We ran HSE06 at r2SCAN's lattice on the $\mathrm{F_{O}}$–$\mathrm{H_{i}}$ complex in ferroelectric orthorhombic hafnium dioxide (net charge -2, oxygen site of coordination number 3, defect symmetry C1) and found that its shortest H–Hf bond length at the defect (96-site supercell, single k-point) is 1.909 Å and its F–H bond length at the defect (96-site supercell, single k-point) is 2.187 Å.